Simulation summary

- wurtzite AlN co-doped with Mg (25% of cation sites) and W (8.33% of cation sites), zero pressure, one Al32Mg12W4N48 SQS, single-domain state: HSE06 (remark: not checked against measurements) piezoelectric constant e33 1.75 C m⁻², piezoelectric constant e31 -0.51 C m⁻², piezoelectric constant e15 -0.26 C m⁻², effective piezoelectric stress coefficient e31,f of a clamped film -1.24 C m⁻²
- gaseous GaH2(NiPr2)⁺, doublet, cation of: (diisopropylamido)dihydridogallium: ωB97X-D3(BJ) distance between the central Ga atom and a coordinating H atom 1.542 Å, d(Ga–N) 1.973 Å, H–Ga–H interatomic angle 138 °, H–Ga–N angle 111 °
- reaction CO* → C* + O* on Si-terminated MnP-type RhSi(011) (axes b < a < c): harmonic transition-state theory on RPBE//rev-vdW-DF2 (remark: a much lower path may exist) lg(k_fwd/s⁻¹) at 200 °C -13.7, lg(k_fwd/s⁻¹) at 300 °C -9.2, lg(k_fwd/s⁻¹) at 400 °C -6.0, base-10 logarithm of the per-site reverse rate constant in s⁻¹ at 300 °C and unit coverages 5.5, log10 of the reactive sticking probability at 300 °C -18.7
- Σ51 (551)[1-10] symmetric tilt grain boundary in fluorite CoSi2: LAK + Landauer transport (remark: the same calculation in r2SCAN missed its lab check on pure metals' clean boundaries; may include another fault beside the boundary; a lower structure may exist; may depend on the cell's size) area-specific resistance 2.22 fΩ m², average reflection probability R 64.0 %, ballistic Landauer conductance per unit area 0.2877 ×10¹⁵ S/m²